Calculated properties

We ran r²SCAN on FeNiRhCu (F-43m) and found that its L* (CIELAB colour) is 86, its CIELAB red-green coordinate a* is -5, its b* (CIELAB color) is 5 and its CIE 1976 a,b chroma is 7.
We ran r²SCAN on Ti3NbN (C2/m, monoclinic) and found that its L* (CIELAB colour) is 79, its CIELAB red-green coordinate a* is 1, its b* (CIELAB color) is 3 and its CIE 1976 a,b chroma is 4.
We ran r²SCAN on La3Ni8Ag (R3m, rhombohedral) and found that its L* (CIELAB colour) is 79, its CIELAB red-green coordinate a* is -1, its b* (CIELAB color) is 3 and its CIE 1976 a,b chroma is 3.
When Ca4AgZn3 (Pmm2, orthorhombic) is calculated with r²SCAN, the L* (CIELAB colour) is 87, the CIELAB red-green coordinate a* is -1, the b* (CIELAB color) is 5 and the CIE 1976 a,b chroma is 5.